Simulation summary

Formula  Space group  System  experiment  Theory  Computed VBM–CBM gap [eV]
ordered Si$_{0.125}$Ge$_{0.875}$  P-43m  -  -  HSE03  0.7
Si$_{5}$C  I-4m2  (100) facet, hydrogen-terminated film, 5.4 Å thick  -  GGA-PBE  0.4
zinc metagermanate (ZnGeO$_{3}$)  C2/m  -  -  HSE  3.2
CsCl-type CoFe  -  (110) facet, 4.0 Å thick  bulk CoFe (phase not stated): band gap 0 eV (metallic, no gap)  r²SCAN  0.0